compound  space group  case  theory  remark  result
Al2AsSb  R3m  Ge substituting for Sb, 1 in 7  r2SCAN  -  unit cell dimension a 4.149 Å; unit-cell edge length c 20.64 Å; doped-site bond distance d$_{avg}$, averaged over the 4 nearest neighbours 2.447 Å; volume change per atom -1.823 %
RuHfSr₂O₆  I4/m  -  PBEsol  -  DOS near E$_F$ (about ±0.4 eV) 0.290 states/eV per atom; DOS spin polarization near E$_F$ -65.30 %; largest local magnetic moment (spin contribution) 1.059 Bohr magnetons
InSb-I (110) surface  -  9.3 Å thick  PBE  -  surface formation energy 0.35 J/m²
ordered Hf$_{0.5}$Zr$_{0.5}$H$_2$  Imma, #74  neutral hydrogen-site vacancy (next to 6 H, 3 Hf and 1 Zr), 24-atom cell, μ$_i$ = μ$_i$(pure element)  r2SCAN+D3(BJ)  doubtful: it includes the strain energy of another functional's geometry  E$_f$ 0.85 eV